With GFN1-xTB (tight binding), we obtain for Pb5SnSe6 in P-3m1 a volume per atom of 25.3 Å^3/atom.
Calculations on Ba2SeH2 in P-3m1 with r2SCAN yield a volume per atom of 27.5 Å^3/atom.